Simulation summary

At the r2SCAN+D3(BJ)-ATM level, BiScS3 (R3c) shows a mean electronic relative permittivity of 9.256 and a long-wavelength refractive index (mean over directions) of 3.042.
According to MACE-MPA-0 (machine-learned potential), Cu2LaGe2 (I4/mmm) has a volume of 18.5 Å³ per atom.
At the PET-MAD-S 1.6 (machine-learned potential) level, Ga3PN2 (Cmc21) shows a volume of 13.8 Å³ per atom.
According to HLE16, ScC3O6H3 (R3m) has a theoretical band gap of 3.60 eV.
At the optPBE-vdW level, WTiS2Te2 (P-6m2) (+2% [11-20] uniaxial strain) shows a lowest optical phonon at the zone centre (negative if imaginary) of 24.78 cm⁻¹.
According to PBEsol+DMFT, BiVZr (I4/mmm) has a largest lasting moment of a d shell in the paramagnet of 0.846 μB, a largest instantaneous moment of a d shell of 1.995 μB and a mass enhancement of the quasiparticles of 1.921.
At the SCAN0 level, aluminum antimonate (Cmcm) (using the AlAsO4 cell parameters) shows a theoretical band gap of 4.46 eV.
At the DFT (PBEsol) level, CuTi2Ge (P4/mmm) ((001) plane strained biaxially by -1%) shows a volume of 14.2 Å³ per atom.
At the r2SCAN+rVV10 level, MnBaSO (P21/m) ((010) plane strained biaxially by +1%) shows a largest spin moment on one atom of 3.872 μB, an energy relative to the unstrained cell of 1.950 meV/atom and a mean in-plane stress, positive in tension of 1.536 GPa.
At the DFT-LDA level, InGaPSb (P2221) shows a formation energy of -0.14 eV per atom.
At the vdW-DF-C09 level, BiInCdMg (Pmmm) (-1.6% [001] uniaxial strain) shows a density of states within about 0.2 eV of the Fermi level of 0.414 states/eV per atom and a mean Fermi velocity of 9.357 10⁵ m/s.
At the PET-MAD-S 1.6 (machine-learned potential) level, MoRu (P-6m2) shows a lowest optical phonon at the zone centre (negative if imaginary) of 117.0 cm⁻¹.
At the DFT (PBEsol) level, MnRu2Bi (Fm-3m) shows a magnetic moment of 1.01 μB per atom.
At the MACE-MPA-0 (machine-learned potential) level, MgBa2As2 (Cmc21) shows a bulk modulus of 33 GPa.
According to hybrid DFT (HSE06), IrTi3 (Cmcm) has a density of states within about 0.2 eV of the Fermi level of 0.362 states/eV per atom.
According to DFT-LDA, ordered Ga0.5Al0.5N (R3m) has a hole mass (harmonic mean over directions) of 0.590 m_e.
According to DFT (PBEsol), GaB2As3 (Imm2) (remark: without LO-TO splitting) has a highest zone-center phonon of 643 cm⁻¹.
At the DFT (PBEsol) level, SnC (R3m) (remark: doubtful) shows a static dielectric constant of 14.0.
According to PET-OMat-S (machine-learned potential), NbHf3CN3 (I4mm) has a shear modulus (Hill average) of 147.9 GPa, a Young's modulus (Hill average) of 370.6 GPa, an elastic constant C11 of 537.5 GPa, an elastic constant C12 of 118.5 GPa, an elastic constant C13 of 115.1 GPa and an elastic constant C33 of 477.9 GPa.
At the DFT (PBEsol) level, V4W3Ta2 (P-3m1) (remark: without LO-TO splitting) shows a highest zone-center phonon of 266 cm⁻¹.
At the AM05 level, Hg2CdSe3 (Cmc21) shows a volume of 28.6 Å³ per atom.
According to TM, GaAlNAs (P3m1) (at 3 GPa) has a volume of 15.9 Å³ per atom.
At the HISS level, Y3Si2 (P4/mbm) shows a volume of 23.8 Å³ per atom.
According to DFT (PBEsol), Li2NaAsBr6 (R-3) has a volume of 26.6 Å³ per atom.